Simulation summary

| Crystal | Symmetry | System | Theory | Remark | Result | measured |
|---|---|---|---|---|---|---|
| Tl<sub>2</sub>Cu<sub>3</sub>Se<sub>6</sub>O<sub>18</sub> | P-1 | - | r²SCAN+U | - | bulk modulus 29 GPa | - |
| GdCu2O4 | C2/c | - | Boltzmann equation in the hybrid HSE06 | - | share of the lattice thermal conductivity that is tunnelling between modes at 300 K by the Boltzmann equation in HSE06 2.06 %; mean width of the phonons, as a share of their frequency, at 300 K by the Boltzmann equation in HSE06 1.05 % | - |
| Ti<sub>6</sub>ON<sub>5</sub> | C2/m | - | DFT (r2SCAN) | - | phonon-limited resistivity at 300 K along the best direction in r2SCAN, with any correction for spin-orbit coupling 31.57 μΩ cm | - |
| AlIn<sub>3</sub>Sb<sub>4</sub> | P-43m | - | r²SCAN+rVV10 | - | shear modulus 24 GPa; Young's modulus 63 GPa | - |
| CuMoTi<sub>2</sub> | P4/mmm | - | DFT (r2SCAN) | - | bulk modulus 152 GPa | - |
| wurtzite-stannite SnHgAg<sub>2</sub>S<sub>4</sub> | - | - | r²SCAN+rVV10 | - | magnetic moment 0.0 μB per atom | - |
| h-TiBaO<sub>3</sub> | - | - | hybrid DFT (HSE06) | - | formation energy -3.2 eV per atom | TiBaO3 (P4mm): formation enthalpy -1659.8 kJ/mol (298 K) |
| Ni<sub>4</sub>ErAs<sub>2</sub> | P4<sub>2</sub>/mnm | - | DFT (r2SCAN) | - | formation energy -0.7 eV per atom | - |
| Ni6GaSi | Fm-3m | double counting: fixed, bands: r2scan, kelvin: 600 | r²SCAN+DMFT at 600 K with a fixed double counting, paramagnetic, with an assumed rate for phonons | with mostly assumed scattering | resistivity at 600 K by DMFT 59 μΩ cm | - |
| Ti<sub>2</sub>PbO<sub>5</sub> | Pmmn | - | r²SCAN with the gap of HSE06, with independent particles | - | highest principal long-wave refractive index 2.25; energy of the single oscillator that stands for its dispersion 7.9 eV | - |
| SnBeAsP | Cc | - | harmonic phonons in HSE06 (as a correction to r²SCAN's) | - | root-mean-square displacement of Sn along one axis at 298 K by HSE06 0.083 Å; mean frequency of Sn's vibrations by HSE06 144 cm⁻¹ | - |
| CoY<sub>4</sub>Ge<sub>8</sub> | Cm | - | DFT (r2SCAN) | - | magnetic moment 0.0 μB per atom | - |
| HfHg<sub>3</sub>Se<sub>2</sub>Cl<sub>6</sub> | P2<sub>1</sub>/c | - | HSE06, with r²SCAN's spin-orbit correction | - | calculated band gap in the photodiode 3.95 eV | - |
| Ir<sub>3</sub>WTi<sub>4</sub> | Im-3m | - | DFT (PBEsol) | - | magnetic moment 0.0 μB per atom | - |
| AlNi<sub>7</sub> | I4/mmm | - | Meep, on r²SCAN | - | contrast of the mask's dense lines 94.1 %; mask's difference in best focus between two pitches 9.5 nm | - |
| DyMnO3 | Pnma | - | r²SCAN+U | - | density 7.79 g/cm³; energy above competing phases -31 meV/atom | - |